formula	symmetry	method	result
YPdAuIn	F$\bar{4}$3m	r2SCAN	rigidity modulus 20.6 GPa; elastic modulus (E) 58.0 GPa; transverse contraction ratio 0.41; crystallographic density D$_x$ 10.5 g cm⁻³; bulk modulus B 107 GPa; universal anisotropy factor A$_U$ 0.03
Ca4In5Sn2	P2/m	r2SCAN	mean Ca Bader volume 15.4 Å^3; mean In Bader volume 34.2 Å^3; mean Sn Bader volume 34.1 Å^3